{"formula": "the reaction SiHOC(CF3)(CHC(CF3)(O))* → SiOC(CF3)(CHC(CF3)(O))* + H* on Rh(111)", "xc": "r2SCAN+rVV10//rev-vdW-DF2", "remark": "the same calculation in rev-vdW-DF2 missed its lab check; the slab's lower magnetic state isn't used", "forward barrier Ea,fwd, referenced to the adsorbed reactant [eV]": 0.09}
{"formula": "Al(CH3)Cl* → AlCl* + CH3* on Al/Co-terminated CoAl(110)", "xc": "r2SCAN+rVV10//rev-vdW-DF2", "remark": "the same calculation in rev-vdW-DF2 missed its lab check; the slab's lower magnetic state isn't used", "forward barrier Ea,fwd, referenced to the adsorbed reactant [eV]": 0.29}
{"formula": "elementary step *SiIOC(CH3)(CHC(CH3)(O)) → *acac + *SiI over CoSi2(111) (Si-terminated)", "case": "acac: acetylacetonate", "xc": "rev-vdW-DF2", "remark": "this method missed its lab check", "forward barrier Ea,fwd, referenced to the adsorbed reactant [eV]": 1.35}
{"formula": "elementary reaction SiI4* → SiI3* + I* on Si-terminated MoSi2(112) (tetragonal phase) at a preadsorbed Si coverage of 7.3 nm⁻²", "case": "1.24 nm² cell", "xc": "optB88-vdW//rev-vdW-DF2", "remark": "the same calculation in rev-vdW-DF2 missed its lab check on clean surfaces' barriers; the search may have missed a lower arrangement of the layer", "forward barrier Ea,fwd, referenced to the adsorbed reactant [eV]": 0.35, "transition-state energy referenced to the vapor-phase reactant [eV]": -0.67}